{"formula": "O2 on acac-precovered Ru(0001) (2.5 acac/nm²)", "case": "1.59 nm² cell, acac: acetylacetonate", "xc": "rev-vdW-DF2", "remark": "an adsorbed state may be short-lived", "shortest O-Ru distance (adsorbate O, surface Ru) [Å]": 2.00, "adsorbate O–O bond length [Å]": 1.49}